| compound | symmetry | case | method | remark | result |
|---|---|---|---|---|---|
| Al3PAsSb | Imm2, no. 44 | - | r²SCAN+rVV10 | - | reciprocal of the direction-averaged inverse hole effective mass 0.271 m_0 |
| Li4Fe3NiO8 | R-3m, no. 166 | under biaxial strain of -3.6% in the (0001) plane | revTPSS | - | DOS near EF (about ±0.4 eV) 0.390 states/eV per atom; spin polarization around the Fermi energy -43.93 %; maximum spin magnetic moment on a single atom 1.246 Bohr magnetons |
| NbPBr | P-6m2, no. 187 | under biaxial strain of +1.5% in the (0001) plane | PBE+D3(BJ) | doubtful | DOS near EF (about ±0.2 eV) 0.423 states/eV per atom |
| rock-salt zirconium nitride | Fm-3m, no. 225 | uniaxially strained by -0.75% along [001] | DFT (LDA) | - | DOS near EF (about ±0.2 eV) 0.324 states/eV per atom; Fermi velocity averaged over the Fermi surface 10.37 10⁵ m/s |
| PdNiGe2 | Pmn2_1, no. 31 | uniaxially strained by +2.4% along [010] | DFT-PBEsol | - | average volume per atom 14.6 Å³ per atom |
| Zn2HfGeO6 | R3, no. 146 | - | DFT-PBE | - | calculated bandgap energy 3.13 eV |
| MgSn3O4 | Pm | - | revTPSS | doubtful: it includes the strain energy of another functional's geometry | heat of formation -1.52 eV atom⁻¹ |
| W2S3Se | R3m, no. 160 | - | DFT (LDA) | - | calculated bandgap energy 0.77 eV |
| Ta5W2C7 | R-3m, no. 166 | - | PET-OMat-S (machine-learned potential) | - | bulk modulus B0 323 GPa |
| Al6P3AsSb2 | Pm | on the lattice of Ga6P3AsSb2 | r²SCAN+rVV10 | - | calculated minimum direct band gap 0.854 eV |
| Gd2VB2 | Pnma, no. 62 | - | PBE+U | - | maximum spin magnetic moment on a single atom 6.950 Bohr magnetons |
| C54 titanium disilicide | - | uniaxially strained by +3% along [001] | DFT-PBE | - | maximum first-shell Si–neighbour separation r_max 2.795 angstrom; ⟨ε⊥⟩ -0.421 % |
| Ta2TiC3 | P-3m1, no. 164 | uniaxially strained by -2.4% along [0001] | DFT-PBE | - | DOS near EF (about ±0.2 eV) 0.313 states/eV per atom; E_strain 9.227 meV/atom; axial stress under uniaxial loading (tensile positive) -11.16 GPa |
| CaOsO2Se | P4/mmm, no. 123 | at 6 gigapascals | DFT-r2SCAN | doubtful | DOS near EF (about ±0.2 eV) 0.427 states/eV per atom |
| PtPd4 | R-3m, no. 166 | - | PET-OMat-S (machine-learned potential) | - | average volume per atom 15.3 Å³ per atom |
| LiSbSe2 | P3m1, no. 156 | - | GW (G0W0 from PBE) | - | calculated minimum direct band gap 0.655 eV |